Relaxed structures from a DFT study of one Si atom on free-standing graphene with a divacancy whose 4 rim atoms are replaced by N

They can include metastable forms, forms that only their symmetry keeps from distorting, and reference structures, such as a clean host or a free molecule. Many lattices were held, and may come from another functional. Learned potentials proposed many of the starting structures, and made any amorphous part.

A sheet (66 C, 4 N and 1 Si atoms, net moment 1 μB), relaxed in r2SCAN+rVV10:
71
Lattice="14.7365 0 0 -7.3683 12.7622 0 0 0 14" pbc="T T F"
C 3.083 3.928 6.728
C 1.859 4.635 6.727
C 4.315 4.616 6.726
C 1.838 6.046 6.726
C 4.3 6.025 6.716
C 3.066 6.737 6.717
C 5.528 6.717 6.726
C 3.051 8.147 6.727
C 5.507 8.128 6.728
C 4.283 8.834 6.728
C 9.246 0.34 6.815
C 11.759 0.283 6.845
C 4.246 0.379 6.812
C 6.745 0.355 6.807
C 1.869 1.835 6.785
C 4.305 1.796 6.78
C 6.772 1.769 6.796
C 9.26 1.754 6.823
C 10.511 2.439 6.839
C 13.002 2.436 6.844
C 0.652 2.538 6.785
C 3.088 2.521 6.755
C 5.539 2.483 6.774
C 8.016 2.467 6.804
C -1.797 3.868 6.812
C 0.636 3.936 6.755
C 5.541 3.902 6.75
C 8.008 3.884 6.791
C 10.479 3.865 6.823
C -0.599 4.628 6.78
C 6.771 4.598 6.762
C 9.239 4.586 6.804
C 11.696 4.584 6.814
C -3.067 6.02 6.807
C -0.622 6.04 6.774
C 6.759 6.012 6.75
C 9.222 6.012 6.796
C 7.987 6.723 6.774
C 10.432 6.743 6.807
C -1.856 6.751 6.796
C 0.606 6.751 6.751
C 7.964 8.135 6.78
C -4.331 8.178 6.815
C -1.874 8.177 6.804
C 0.594 8.165 6.762
C 6.729 8.827 6.756
C -3.113 8.898 6.823
C -0.643 8.879 6.792
C 1.825 8.861 6.751
C 9.162 8.895 6.812
C 4.277 10.242 6.757
C 6.713 10.225 6.786
C -5.636 10.327 6.844
C -3.145 10.324 6.839
C -0.651 10.296 6.804
C 1.826 10.279 6.775
C 5.496 10.928 6.786
C -1.895 11.009 6.824
C 0.593 10.994 6.796
C 3.06 10.966 6.781
C -1.88 12.423 6.815
C 0.621 12.407 6.807
C 3.119 12.383 6.813
C -4.393 12.479 6.844
N 1.782 0.463 6.852
C 11.772 1.711 6.859
N -0.493 1.776 6.853
N 7.858 10.987 6.852
C -4.407 11.052 6.859
N 5.583 12.3 6.853
Si -0.001 0 7.284

A sheet (66 C, 4 N and 1 Si atoms), relaxed in r2SCAN+rVV10:
71
Lattice="14.7365 0 0 -7.3683 12.7622 0 0 0 14" pbc="T T F"
Si -0.001 0 7.001
C 9.248 0.341 7.002
C 11.756 0.288 7.001
C 4.235 0.377 7.001
C 6.745 0.355 7.001
N 1.748 0.469 7.001
N -0.47 1.749 7.001
C 11.774 1.71 7.002
C 4.306 1.801 7
C 6.775 1.77 7.001
C 9.261 1.751 7.002
C 1.868 1.853 7
C 10.511 2.439 7.002
C 12.996 2.436 7.001
C 0.668 2.546 7
C 3.094 2.523 6.999
C 5.539 2.483 7
C 8.014 2.466 7.001
C -1.794 3.857 7.001
C 0.636 3.943 6.999
C 3.084 3.931 6.998
C 5.542 3.902 6.999
C 8.009 3.883 7.001
C 10.481 3.866 7.002
C -0.596 4.63 7
C 1.859 4.638 6.998
C 4.316 4.617 6.998
C 6.774 4.597 7
C 9.239 4.588 7.002
C 11.697 4.582 7.002
C -3.067 6.02 7.002
C -0.622 6.039 7
C 1.837 6.048 6.998
C 4.299 6.025 6.998
C 6.76 6.011 7
C 9.222 6.009 7.001
C 3.066 6.737 6.998
C 5.528 6.715 6.999
C 7.987 6.723 7.001
C 10.433 6.742 7.002
C -1.857 6.754 7.001
C 0.606 6.752 6.999
C 3.049 8.146 6.999
C 5.506 8.125 6.999
C 7.961 8.132 7.001
C -4.331 8.181 7.002
C -1.874 8.175 7.001
C 0.591 8.166 7
C 4.281 8.832 6.999
C 6.73 8.82 7
C -3.116 8.897 7.002
C -0.644 8.879 7.001
C 1.823 8.861 7
C 9.159 8.905 7.002
C 4.271 10.239 7
C 6.697 10.217 7.001
C -5.631 10.327 7.002
C -3.145 10.324 7.002
C -0.649 10.297 7.001
C 1.827 10.28 7
C 5.498 10.91 7.001
C -1.895 11.011 7.002
C 0.591 10.992 7.001
C 3.06 10.962 7.001
N 7.836 11.014 7.002
C -4.408 11.053 7.002
N 5.618 12.294 7.001
C -1.882 12.422 7.001
C 0.62 12.408 7.002
C 3.13 12.386 7.001
C -4.391 12.474 7.001
